Relaxed structures from a DFT study of the ligand transfer F* + Si(CH3)4 → CH3* + SiF(CH3)3, which hands CH3 to the added Zr atom (originally bonded to 6 F) on β-ZrF4(100) with one added ZrF4 unit

They can include metastable forms and reference structures, such as a clean host or a free molecule. Learned potentials proposed many of the starting structures, and made any amorphous part.

A slab (C4F132H12SiZr33), relaxed in r2SCAN+rVV10 with the first 54 atoms held:
182
Lattice="12.5928 0 0 3.1541 12.1914 0 0 0 32.5" pbc="T T F"
F 8.293 0.229 6.013
F 3.203 1.425 6
F 3.574 6.325 6.014
F 11.076 7.521 6
F 10.513 4.226 6.604
F 6.764 6.041 6.618
F 5.794 10.322 6.604
F 14.638 12.137 6.618
F 1.495 4.386 6.896
F 9.369 10.482 6.896
F 5.878 0.895 7.079
F 13.751 6.991 7.079
F 4.005 3.724 7.285
F 11.879 9.819 7.285
Zr 4.113 1.719 7.613
Zr 2.83 5.574 7.57
Zr 11.987 7.815 7.613
Zr 10.704 11.67 7.57
F 10.845 2.102 8.087
F 6.126 8.197 8.088
F 8.74 5.354 8.188
F 4.021 11.45 8.188
F 11.486 5.972 8.32
F 6.767 12.068 8.32
F 4.787 5.819 8.4
F 12.66 11.915 8.4
Zr 11.532 0.152 8.48
Zr 10.416 4.125 8.471
Zr 6.812 6.248 8.48
Zr 5.697 10.221 8.471
F 7.436 0.999 9.049
F 2.662 2.151 9
F 2.717 7.094 9.049
F 10.536 8.247 9.001
F 0.376 1.393 9.327
F 5.309 2.244 9.284
F 8.855 3.015 9.265
F 12.305 3.808 9.312
F 6.688 4.335 9.289
F 8.249 7.488 9.327
F 13.182 8.34 9.285
F 4.135 9.111 9.265
F 7.586 9.904 9.312
F 14.561 10.431 9.289
F 2.225 4.56 9.396
F 10.1 10.656 9.396
F 10.72 0.757 10.428
Zr 7.088 2.545 10.386
Zr 1.327 2.974 10.4
F 10.132 5.055 10.414
F 6.001 6.853 10.428
Zr 2.369 8.641 10.386
Zr 9.201 9.069 10.4
F 5.413 11.15 10.414
F 6.191 0.976 11.447
F 14.054 7.06 11.433
F 11.03 9.441 11.401
F 1.84 1.195 11.456
F 8.64 1.623 11.488
F 3.097 3.36 11.496
F 8.04 4.024 11.467
F 9.714 7.304 11.457
F 3.92 7.735 11.506
F 3.323 10.138 11.474
F 8.679 10.733 11.541
F 12.287 2.457 11.565
F 5.622 3.497 11.556
F 13.407 4.64 11.55
F 7.548 8.559 11.551
F 13.519 9.575 11.577
F 12.23 0.096 12.346
Zr 9.381 5.385 12.332
F 7.49 6.169 12.291
Zr 10.608 1.464 12.367
F 10.301 3.483 12.374
Zr 5.886 7.559 12.367
F 5.583 9.596 12.42
Zr 4.671 11.485 12.352
F 5.09 5.701 12.809
F 11.388 5.684 12.78
F 6.679 11.815 12.763
F 13.005 11.779 12.783
F 10.6 11.346 12.99
Zr 12.147 9.92 13.122
F 4.63 1.796 13.186
Zr 4.303 3.812 13.177
F 2.686 5.182 13.197
Zr 13.396 5.992 13.172
F 12.44 7.891 13.208
Zr 8.698 12.096 13.164
F 10.392 9.033 13.799
F 2.214 7.444 13.85
F 1.501 0.615 13.989
F 6.916 1.237 14.05
F 9.293 1.801 13.977
F 2.639 2.804 13.998
F 13.065 4.01 14.019
F 8.646 4.325 14.011
F 9.342 6.714 13.951
F 4.628 7.948 14.042
F 7.135 7.879 14.019
F 8.337 10.217 14.03
F 11.801 1.83 14.087
F 6.251 3.634 14.065
F 13.986 9.765 14.148
F 3.87 10.408 14.071
Zr 0.978 2.306 15.13
F 4.18 4.489 15.126
F 12.877 6.227 15.113
Zr 8.877 8.407 15.078
Zr 3.049 8.8 15.13
F 11.868 10.812 15.085
F 4.913 0.233 15.151
Zr 7.849 2.757 15.152
F 10.767 7.668 15.758
F 9.613 3.147 16.136
F 3.515 6.936 16.095
F 7.243 9.185 16.109
F 8.284 0.906 16.24
F 2.657 1.426 16.218
F 1.914 3.82 16.239
F 13.995 8.204 16.219
F 9.714 9.969 16.236
F 0.221 0.68 16.252
F 6.151 2.279 16.321
F 7.472 4.395 16.435
F 12.161 3.071 16.465
F 8.344 6.957 16.462
F 4.647 9.186 16.454
F 15.035 10.409 16.457
Zr 4.546 1.186 17.049
Zr 3.346 5.111 17.047
Zr 11.183 11.178 17.012
Zr 12.34 7.218 17.109
F 12.135 9.399 17.143
F 11.447 5.388 17.222
F 5.413 5.55 17.185
F 6.835 11.477 17.184
F 4.092 3.168 17.399
F 14.081 5.941 17.376
F 9.449 12.185 17.481
F 13.08 11.753 17.672
Zr 6.134 9.702 17.869
Zr 15.168 11.829 17.908
Zr 10.718 3.49 17.977
Zr 7.329 5.811 17.993
F 6.286 7.649 18.091
F 4.493 11.196 18.056
F 9.19 4.934 18.24
F 10.515 7.684 18.164
F 11.741 1.555 18.425
F 8.149 9.522 18.387
F 9.311 2.358 18.623
H 4.011 7.577 18.815
F 4.366 1.075 18.917
F 3.473 5.177 18.923
F 12.914 7.583 18.875
F 10.646 10.381 18.892
H 2.391 8.29 18.975
H 3.818 9.277 19.333
F 6.705 4.751 19.407
F 8.33 7.068 19.438
C 3.398 8.272 19.389
F 11.618 4.021 19.548
Zr 9.593 8.706 19.748
F 6.002 9.886 19.739
F 14.911 11.209 19.661
F 10.889 8.008 20.924
H 5.322 6.219 21.036
H 2.32 5.558 21.082
F 8.633 9.63 21.087
Si 3.408 7.787 21.225
H 13.709 6.839 21.253
H 5.886 7.866 21.386
C 2.103 6.503 21.58
C 5.115 7.125 21.611
H 14.672 9.736 22.001
H 3.803 10.11 22.011
C 3.068 9.33 22.222
H 2.051 6.312 22.655
H 5.209 6.865 22.668
H 3.107 9.115 23.293

A slab (C4F132H12SiZr33), relaxed in r2SCAN+rVV10 with the first 54 atoms held:
182
Lattice="12.5928 0 0 3.1541 12.1914 0 0 0 32.5" pbc="T T F"
F 8.293 0.229 6.013
F 3.203 1.425 6
F 3.574 6.325 6.014
F 11.076 7.521 6
F 10.513 4.226 6.604
F 6.764 6.041 6.618
F 5.794 10.322 6.604
F 14.638 12.137 6.617
F 1.495 4.386 6.896
F 9.369 10.482 6.896
F 5.878 0.895 7.079
F 13.751 6.991 7.079
F 4.005 3.724 7.285
F 11.879 9.819 7.285
Zr 4.113 1.719 7.613
Zr 2.83 5.574 7.57
Zr 11.987 7.815 7.613
Zr 10.704 11.67 7.57
F 10.845 2.102 8.087
F 6.126 8.197 8.088
F 8.74 5.354 8.188
F 4.021 11.45 8.188
F 11.486 5.972 8.32
F 6.767 12.068 8.32
F 4.787 5.819 8.4
F 12.66 11.915 8.4
Zr 11.532 0.152 8.48
Zr 10.416 4.125 8.471
Zr 6.812 6.248 8.48
Zr 5.697 10.221 8.471
F 7.436 0.999 9.049
F 2.662 2.151 9
F 2.717 7.094 9.049
F 10.536 8.247 9.001
F 0.376 1.393 9.327
F 5.309 2.244 9.284
F 8.855 3.015 9.265
F 12.305 3.808 9.312
F 6.688 4.335 9.289
F 8.249 7.488 9.327
F 13.182 8.34 9.285
F 4.135 9.111 9.265
F 7.586 9.904 9.312
F 14.561 10.431 9.289
F 2.225 4.56 9.396
F 10.1 10.656 9.396
F 10.72 0.757 10.428
Zr 7.088 2.545 10.386
Zr 1.327 2.974 10.4
F 10.132 5.055 10.414
F 6.001 6.853 10.428
Zr 2.369 8.641 10.386
Zr 9.201 9.069 10.4
F 5.413 11.15 10.414
F 14.053 7.058 11.428
F 11.03 9.441 11.399
F 6.189 0.978 11.451
F 1.844 1.195 11.456
F 8.639 1.623 11.487
F 3.099 3.364 11.491
F 8.039 4.026 11.467
F 9.712 7.304 11.457
F 3.922 7.736 11.508
F 7.547 8.558 11.55
F 3.322 10.137 11.477
F 8.679 10.73 11.547
F 12.29 2.455 11.566
F 5.621 3.497 11.555
F 13.41 4.636 11.555
F 13.518 9.578 11.573
F 12.231 0.096 12.347
Zr 9.382 5.384 12.332
F 7.491 6.169 12.298
Zr 10.61 1.465 12.367
F 10.303 3.483 12.367
Zr 5.889 7.559 12.368
F 5.584 9.596 12.419
Zr 4.673 11.487 12.352
F 5.089 5.703 12.816
F 11.389 5.684 12.772
F 6.68 11.813 12.768
F 13.005 11.781 12.783
F 10.601 11.349 12.984
Zr 12.145 9.923 13.116
F 4.626 1.796 13.194
Zr 4.301 3.81 13.176
F 2.685 5.185 13.208
Zr 13.394 5.992 13.173
F 12.439 7.894 13.199
Zr 8.698 12.097 13.171
F 2.216 7.455 13.829
F 10.397 9.035 13.803
F 1.5 0.613 13.991
F 9.293 1.799 13.974
F 2.619 2.805 13.977
F 13.052 4.021 14.033
F 8.659 4.323 14.011
F 9.354 6.714 13.952
F 7.144 7.886 14.019
F 4.637 7.951 14.047
F 8.347 10.224 14.043
F 6.914 1.236 14.054
F 11.8 1.833 14.087
F 6.26 3.634 14.055
F 13.983 9.77 14.14
F 3.877 10.408 14.072
Zr 0.976 2.309 15.134
Zr 7.851 2.756 15.15
F 4.178 4.45 15.129
F 12.879 6.248 15.109
Zr 8.889 8.404 15.081
Zr 3.042 8.8 15.11
F 11.854 10.817 15.084
F 4.916 0.24 15.162
F 10.771 7.679 15.781
F 9.617 3.126 16.146
F 3.507 6.924 16.072
F 7.256 9.181 16.123
F 8.27 0.912 16.238
F 2.672 1.439 16.21
F 1.917 3.812 16.242
F 14.007 8.214 16.215
F 0.231 0.683 16.252
F 6.136 2.304 16.324
F 9.703 9.961 16.266
F 7.496 4.398 16.414
F 15.032 10.427 16.421
F 12.161 3.062 16.487
F 8.363 6.953 16.457
F 4.613 9.161 16.486
Zr 3.354 5.116 17.049
Zr 11.18 11.183 17.011
Zr 4.547 1.198 17.061
F 5.428 5.515 17.122
Zr 12.365 7.227 17.132
F 12.138 9.415 17.143
F 11.459 5.399 17.242
F 6.834 11.492 17.202
F 14.076 5.928 17.361
F 6.295 0.006 17.484
F 4.069 3.179 17.469
F 13.071 11.772 17.665
Zr 6.112 9.701 17.853
Zr 15.161 11.813 17.899
Zr 10.717 3.5 17.991
Zr 7.318 5.812 17.968
F 6.255 7.627 18.012
F 4.499 11.202 18.035
F 9.191 4.94 18.23
F 10.563 7.686 18.211
F 11.734 1.519 18.456
F 8.073 9.588 18.485
F 9.318 2.371 18.657
F 4.379 1.072 18.932
F 3.52 5.37 18.903
F 13.022 7.649 18.851
F 10.624 10.382 18.894
F 6.69 4.735 19.367
F 8.319 7.099 19.373
F 11.682 3.995 19.532
F 14.916 10.967 19.555
F 5.668 9.576 19.674
Zr 9.587 8.715 19.759
F 10.869 8.012 20.942
H 8.57 4.155 21.118
H 9.662 5.548 21.054
F 8.616 9.588 21.126
H 6.036 5.873 21.642
H 6.932 7.398 21.586
C 9.165 4.843 21.724
H 9.956 4.263 22.207
C 6.64 6.566 22.232
Si 8.107 5.701 23.018
H 5.995 6.987 23.008
H 9.518 7.738 23.271
H 6.864 3.657 23.7
C 9.146 6.957 23.938
C 7.47 4.408 24.212
H 10.014 6.487 24.407
H 8.293 3.887 24.708
H 8.566 7.445 24.724
H 6.848 4.859 24.989

A slab (CF131H3Zr33), relaxed in r2SCAN+rVV10 with the first 54 atoms held:
168
Lattice="12.5928 0 0 3.1541 12.1914 0 0 0 32.5" pbc="T T F"
F 8.293 0.229 6.013
F 3.203 1.425 6
F 3.574 6.325 6.014
F 11.076 7.521 6
F 10.513 4.226 6.604
F 6.764 6.041 6.618
F 5.794 10.322 6.604
F 14.638 12.137 6.618
F 1.495 4.386 6.896
F 9.369 10.482 6.896
F 5.878 0.895 7.079
F 13.751 6.991 7.079
F 4.005 3.724 7.285
F 11.879 9.819 7.285
Zr 4.113 1.719 7.613
Zr 2.83 5.574 7.57
Zr 11.987 7.815 7.613
Zr 10.704 11.67 7.57
F 10.845 2.102 8.087
F 6.126 8.197 8.088
F 8.74 5.354 8.188
F 4.021 11.45 8.188
F 11.486 5.972 8.32
F 6.767 12.068 8.32
F 4.787 5.819 8.4
F 12.66 11.915 8.4
Zr 11.532 0.152 8.48
Zr 10.416 4.125 8.471
Zr 6.812 6.248 8.48
Zr 5.697 10.221 8.471
F 7.436 0.999 9.049
F 2.662 2.151 9
F 2.717 7.094 9.049
F 10.536 8.247 9.001
F 0.376 1.393 9.327
F 5.309 2.244 9.284
F 8.855 3.015 9.265
F 12.305 3.808 9.312
F 6.688 4.335 9.289
F 8.249 7.488 9.327
F 13.182 8.34 9.285
F 4.135 9.111 9.265
F 7.586 9.904 9.312
F 14.561 10.431 9.289
F 2.225 4.56 9.396
F 10.1 10.656 9.396
F 10.72 0.757 10.428
Zr 7.088 2.545 10.386
Zr 1.327 2.974 10.4
F 10.132 5.055 10.414
F 6.001 6.853 10.428
Zr 2.369 8.641 10.386
Zr 9.201 9.069 10.4
F 5.413 11.15 10.414
F 14.063 7.056 11.431
F 11.012 9.436 11.426
F 6.194 0.975 11.451
F 1.843 1.195 11.455
F 8.639 1.625 11.483
F 3.101 3.367 11.485
F 5.618 3.497 11.545
F 8.036 4.03 11.467
F 9.709 7.301 11.454
F 3.925 7.739 11.509
F 3.32 10.138 11.478
F 8.676 10.734 11.54
F 12.289 2.455 11.565
F 13.414 4.635 11.561
F 7.55 8.557 11.555
F 13.512 9.581 11.566
Zr 9.383 5.385 12.333
F 7.491 6.174 12.314
F 12.227 0.095 12.35
Zr 10.607 1.467 12.364
F 10.302 3.484 12.366
Zr 5.89 7.559 12.372
F 5.582 9.594 12.416
Zr 4.67 11.486 12.351
F 5.085 5.703 12.809
F 11.392 5.686 12.764
F 6.677 11.805 12.77
F 12.999 11.784 12.779
F 10.596 11.33 13.006
Zr 12.155 9.924 13.128
F 4.623 1.794 13.184
Zr 4.302 3.808 13.168
F 2.685 5.185 13.216
Zr 13.393 5.995 13.179
F 12.45 7.895 13.18
Zr 8.696 12.091 13.166
F 2.216 7.449 13.844
F 9.372 6.729 13.949
F 10.45 9.021 13.884
F 1.496 0.614 13.985
F 6.91 1.23 14.044
F 9.288 1.801 13.966
F 2.612 2.806 13.959
F 6.267 3.635 14.028
F 13.047 4.035 14.041
F 8.661 4.334 14.013
F 4.635 7.947 14.048
F 7.135 7.895 14.04
F 8.358 10.198 14.035
F 11.796 1.843 14.081
F 14.002 9.773 14.131
F 3.887 10.406 14.076
F 4.895 0.227 15.138
Zr 0.974 2.312 15.122
Zr 7.843 2.757 15.142
F 4.193 4.44 15.127
F 12.836 6.274 15.11
Zr 8.887 8.395 15.098
Zr 3.051 8.801 15.116
F 11.89 10.818 15.099
F 10.708 7.657 15.914
F 9.62 3.138 16.125
F 3.505 6.931 16.083
F 0.211 0.684 16.235
F 8.261 0.93 16.234
F 2.653 1.449 16.194
F 1.926 3.813 16.223
F 13.994 8.226 16.205
F 7.31 9.168 16.205
F 6.098 2.3 16.277
F 9.702 9.974 16.267
F 7.465 4.368 16.419
F 8.331 6.904 16.426
F 15.049 10.42 16.428
F 12.168 3.065 16.485
F 4.636 9.167 16.486
Zr 4.526 1.186 17.039
Zr 3.362 5.107 17.043
Zr 11.174 11.195 17.012
F 5.419 5.545 17.132
F 6.78 11.493 17.128
Zr 12.391 7.223 17.167
F 12.108 9.401 17.182
F 11.491 5.39 17.289
F 14.079 5.911 17.33
F 6.273 0.031 17.44
F 4.067 3.171 17.472
F 13.079 11.779 17.639
Zr 6.099 9.721 17.889
Zr 15.16 11.822 17.894
Zr 10.715 3.475 17.977
Zr 7.319 5.798 17.973
F 6.3 7.652 18.047
F 4.496 11.23 18.045
F 9.18 4.88 18.205
F 10.677 7.606 18.426
F 11.773 1.531 18.465
F 9.331 2.303 18.605
F 8.019 9.808 18.641
F 13.174 7.665 18.832
F 4.332 1.027 18.907
F 3.494 5.349 18.9
F 10.566 10.458 18.851
F 8.374 7.015 19.313
F 6.682 4.731 19.378
F 11.568 3.984 19.583
F 14.893 10.98 19.55
F 5.538 9.555 19.674
Zr 9.549 8.742 19.752
H 12.182 8.844 20.724
C 11.195 8.776 21.184
F 8.355 8.932 21.202
H 11.117 7.798 21.686
H 11.084 9.544 21.953
